Compound & Space group & System & Theory & Remark & Result & lab value \\
\hline
Ga$_{2}$Al$_{2}$PSb$_{3}$(010) slab & Cm, monoclinic & 10.5 Å thick film & GGA-PBEsol & - & E$_{vac}$ − E$_{CBM}$ 4.37 eV & - \\
TiSe2 & P63/mmc & sheet, 2 layers & rev-vdW-DF2 & doubtful & work function 5.82 eV & - \\
PtIrGeSi$_{3}$ & Cm, monoclinic & - & HSE & - & computed bandgap energy 0.00 eV & - \\
MgMnBi$_{2}$S$_{4}$Br$_{2}$ & C2/m, monoclinic & - & PBEsol+DMFT & not the ground state & long-time d-shell moment in the paramagnet (maximum over sites) 4.816 μ_B; largest equal-time local magnetic moment of any d shell 4.835 μ_B & - \\
Ta$_{4}$Ru$_{3}$RhGa$_{2}$Al$_{2}$ & Imm2, orthorhombic & - & HSE & - & mean atomic volume 15.0 Å³ per atom & - \\
vanadium ruthenium molybdenum oxide VRuMo$_{2}$O$_{10}$ & P4, tetragonal & Va$_\text{Mo}^{0}$ center, supercell size: 28 atoms & r²SCAN & - & density of states within about 0.4 eV of the Fermi energy 0.160 states/eV per atom; electron spin polarization in an energy window around E$_{F}$ 57.50 %; net μ$_{spin}$ per cell 1.997 μ_B; maximum local spin moment 0.371 μ_B & - \\
sodium yttrium silver selenide NaY$_{2}$AgSe$_{4}$ & P2/m, monoclinic & V$_\text{Se}^{0}$ center (next to 1 Ag, 2 Na and 3 Y), 32-atom supercell, referenced to the pure elements & r²SCAN & - & E$_{f}$ 3.49 eV & - \\
Sr-Cu-Al compound Sr$_{2}$Cu$_{3}$Al$_{6}$ & - & slab model of the (10-10) surface, ≈13-Å-thick layer, indices in the ordered crystal's lattice basis & r²SCAN & - & work function 2.99 eV & - \\
barium iridium oxide Ba$_{2}$IrO$_{4}$ & I4/mmm, tetragonal & (100) surface, 10.0 Å thick film & r²SCAN & - & density of states within about 0.2 eV of the Fermi energy 0.564 states/eV per atom & - \\
AgIn$_{2}$Te$_{3}$I & P1, triclinic & V$_\text{In}^{0}$ center (next to 4 Te), supercell size: 28 atoms & HSE & doubtful: a missing or small moment may come from starting with too little spin, or none & computed ε(lowest unoccupied) − ε(highest occupied) 0.000 eV & - \\
tantalum aluminum silicide Ta$_{4}$AlSi & I422, tetragonal & (100) surface, 12.4 Å thick film & MACE-MPA-0 (machine-learned potential) & - & surface formation energy 2.53 J/m² & - \\
Bi$_{2}$TeSe$_{2}$ & Cm, monoclinic & - & r²SCAN+rVV10 & doubtful: it includes the strain energy of another functional's geometry & ΔH$_{f}$ -0.36 eV per atom & Bi2TeSe2 (R-3m): formation enthalpy = -128 kJ/mol \\
lanthanum palladium gold antimonide La$_{2}$Pd$_{4}$AuSb$_{3}$ & C222, orthorhombic & Li$_\text{Pd}$ center (site 2 of 3), sublattice concentration 1/12 & GGA-PBEsol & - & energy of substitution -0.07 eV & - \\
Ag1 Cs2 Nb1 Se4 & C2/c, #15 & Sb-on-Se substitution, 1/16 substitution & GGA-PBEsol & - & energy of substitution 2.36 eV & - \\
barium palladium silver antimonide Ba$_{2}$PdAg$_{3}$Sb$_{4}$ & P-4m2, tetragonal & H$_\text{i}^{0}$ center, supercell size: 30 atoms & r²SCAN+SOC & doubtful & density of states within about 0.4 eV of the Fermi energy 0.352 states/eV per atom & - \\
BaMnS$_{2}$O$_{8}$ & P321, trigonal & - & GGA-PBEsol & - & maximum local spin moment 4.335 μ_B & - \\
calcium iridium silicide CaIr$_{4}$Si$_{2}$ & P4$_{2}$/mnm, tetragonal & - & GGA-PBEsol & - & incompressibility 221 GPa & - \\
SrCuSF(100) slab & P4/nmm, tetragonal & 9.7 Å thick film & HSE & - & surface formation energy 0.64 J/m² & - \\
tin sulfide SnS & P2$_{1}$2$_{1}$2$_{1}$, orthorhombic & (001) surface, 19.4 Å thick film & HSE & - & computed smallest valence-to-conduction band gap at the same k-point 1.031 eV & bulk SnS (α, orthorhombic): smallest direct gap = 1.3 eV \\
La-Cu-Zn compound La$_{4}$CuZn & P4/mmm, tetragonal & Ni$_\text{Cu}$ center, sublattice concentration 1/4 & GGA-PBEsol & - & density of states within about 0.4 eV of the Fermi energy 1.232 states/eV per atom & - \\
Ag-Au-Sn compound AgAuSn & F-43m, cubic & (110) surface, 9.0 Å thick film & r²SCAN+SOC & doubtful & density of states within about 0.2 eV of the Fermi energy 0.284 states/eV per atom & - \\
W-Pt-Au compound WPtAu & P4/nmm, tetragonal & (110) surface, 9.8 Å thick film & HSE & doubtful: it includes the strain energy of another functional's geometry & surface formation energy 2.34 J/m² & - \\
cobalt platinum silicide CoPtSi & F-43m, cubic & - & GGA-PBEsol & - & mean atomic volume 13.5 Å³ per atom & - \\
CdZn$_{3}$S$_{2}$Se$_{2}$ & Pm, monoclinic & S$_\text{Cd}^{0}$ center, supercell size: 32 atoms & GGA-PBEsol & - & computed width of the largest electronic gap close to E$_{F}$ 1.425 eV; computed ε(lowest unoccupied) − ε(highest occupied) 1.425 eV & - \\